DFT-r2SCAN run on Th2OsSi3 (Imm2) finished: ΔE_f = -0.74 eV per atom
r2SCAN+rVV10 run on Sb4Te3Se3 (R3m) finished: ΔE_f = -0.21 eV per atom